First-principles data

According to r2SCAN+rVV10, a surface Si atom (bonded to 4 Ni and Si, and to O of the adsorbate; level with the adsorbate-free surface's top heavy atom) beside intact adsorbed iPrOH on clean NiSi(010) (Pnma setting, b the shortest axis) (coverage 0.89 per nm²) (remark: the thin slab distorts; the surface is metastable, as it has a lower form) has a smallest bond length d(Si–Ni) of 2.23 Å, a d_max(Si–Ni) of 2.41 Å, a length of the Si–Si bond of 2.45 Å and a bond length between surface Si and adsorbate O of 1.85 Å.